Simulation summary

HSE06 gives the (Al(Si) + Zr(Si)) complex in α-quartz silica (P3221, no. 154) (charge 0, spin 1/2, about C1 symmetry, nucleus: Al with 4 O at 1.69 to 1.80 Å, part of the defect, 1.8 Å from the atom with the most spin) (remark: HSE06, which gave the structure, may spread the hole too far; the isotropic part lacks core polarization) an aluminum-27 A-tensor principal value closest to zero of -26.2 MHz, an intermediate-magnitude principal value of the ²⁷Al hyperfine tensor of -28.4 MHz and a ²⁷Al principal hyperfine constant Aii (largest in magnitude) of -28.7 MHz.